DFT results

* cobalt triphosphide in Im-3, (111) in-plane biaxial strain of -0.75%: GGA-PBE lattice constant a 7.693 Å, density 4.432 g/cm³, mean distance to the nearest neighbour 2.210 Å, shortest distance from Co to its first shell of neighbours 2.210 Å, longest distance from Co to its first shell of neighbours 2.222 Å, strain normal to the (111) plane 0.447 %; vs observed: unstrained CoP3 (skutterudite, Im-3): a = 7.707 Å (298 K), density 4.41 g/cm³ (298 K, X-ray density)